DFT results

Crystal  Space group  System  Method  Remark  ΔE_f [eV]
Ga2NAs  P3m1  neutral As interstitial, 32-atom cell, from the pure elements  r2SCAN  doubtful: it includes the strain energy of another functional's geometry  2.82
MgSi2  R-3m, #166  neutral point defect V_Mg, 48-atom cell, Mg-rich  revPBE+D3(BJ)  doubtful: it includes the strain energy of another functional's geometry  1.53
SiO2  C2  neutral Si vacancy (site 1 of 3), 24-atom cell, Si-rich  PBEsol  -  15.84
Hg2Zn3S4Se  Cm  neutral S vacancy (site 2 of 4), 30-atom cell, from the pure elements  PBEsol  -  1.31
ZrO2  C2/m, #12  neutral point defect V_O (site 4 of 4), 36-atom cell, O-rich  MACE-MPA-0 (machine-learned potential)  -  6.06
GeSb2S4  R3m, #160  neutral point defect V_S (site 1 of 4), 28-atom cell, from the pure elements  r2SCAN+rVV10  doubtful: it includes the strain energy of another functional's geometry  1.79
ordered Ge0.25Si0.75  Pmm2, #25  neutral point defect Si_i, under +1% of biaxial strain in the (100) plane ({110} on the underlying cubic axes), 32-atom cell, Si-rich  rev-vdW-DF2  doubtful: it includes the strain energy of another functional's geometry  3.86
MgZnO2  P3m1  neutral H interstitial, 36-atom cell, from the pure elements  PBE  -  1.57
NiAl2  I4/mmm, #139  neutral point defect V_Ni, 27-atom cell, Ni-rich  PBEsol  -  1.83
rock-salt RbI  Fm-3m  neutral Rb vacancy, 32-atom cell, I-rich  PBE  -  0.97
GeSb2Se4  -  neutral Ge vacancy in a sheet, 28-atom cell, from the pure elements  rev-vdW-DF2  doubtful  1.56
Si3Ge2Sn  Imm2  neutral Ge vacancy (next to 4 Si), 30-atom cell, from the pure elements  PBE  doubtful: it includes the strain energy of another functional's geometry  0.73
fluorite-type NiSi2  -  neutral point defect Si_i, 24-atom cell, Si-rich  PET-OMat-S (machine-learned potential)  -  3.97
W3S4Se2  P3m1, #156  neutral point defect V_S (site 1 of 4), 36-atom cell, from the pure elements  PBE+D3(BJ)  -  3.56
ZrSiS  P4/nmm, #129  neutral point defect B_i, 24-atom cell, from the pure elements  LDA  -  3.31
TiPtSe4  P-3m1  neutral Se vacancy (next to 3 Pt), 24-atom cell, from the pure elements  rVV10  doubtful: it includes the strain energy of another functional's geometry  1.40